DFT results

Compound & Symmetry & Case & Theory & Remark & Surface energy [J/m2] \\
\hline
(100) CoNiSi$_4$ surface & #12 & film 18.5 angstroms in thickness & DFT (PBE) & doubtful: it includes the strain energy of another functional's geometry & 1.26 \\